DFT results

Crystal & Space group & Functional & Remark & Average electron effective mass [mₑ] \\
\hline
In₂Ga₂TeS₃Se₂ & P1 & DFT-r2SCAN & - & 0.20 \\
Li₂GeSSe₂ & Imm2 & DFT-r2SCAN & - & 0.40 \\
Tl₂SCl₆ & Fm-3m & AK13 & - & 0.92 \\
Pt₂RbCsFr₂H₄ & Amm2 & DFT-PBEsol & - & 0.43 \\
SnLi₂GeSe₄ & Cm & mBJ & - & 0.51 \\
NbAg₃S₂Se₂ & Cmm2 & vdW-DF3-opt1 & doubtful & 1.22 \\
NbAu₃Se₄ & P-43m & DFT (LDA) & - & 0.19 \\
SnGaAuS₄ & I-4 & r²SCAN+SOC & - & 0.20 \\
PbTl₂Cl₆ & P-3m1 & mBEEF & - & 0.87 \\
AcK₂SbSe₄ & P2/m & DFT-r2SCAN & doubtful & 0.31 \\
Ga₄Al₄P₃As₄Sb & Pm & PBEsol+D3 & - & 0.15 \\
SbAlO2S & P4mm & HISS & - & 0.38 \\